Computed values

According to HSE06 on r2SCAN geometries, an O atom (bonded to 1 In and 2 Ga; 3.14 Å from the defect) at an O vacancy (charge +2; the missing O was bonded to 1 In, 2 Ga and 1 Zn; nearest metals In at 2.0 Å, Ga at 2.0 Å, Zn at 2.2 Å, Ga at 2.4 Å and Ga at 3.4 Å) in amorphous 2:3:1 indium-gallium-zinc oxide (remark: such values missed their lab check; a learned potential made the glass; includes a lasting rearrangement of the glass) has a nuclear quadrupole coupling constant C_Q of ¹⁷O of 6.14 MHz.